Computed values

| formula | space group | functional | spin wave stiffness [meV Å²] | exchange stiffness [pJ/m] |
|---|---|---|---|---|
| tetragonal Ti$_{2}$VZn | P4/mmm, tetragonal | r²SCAN | 854 | 13 |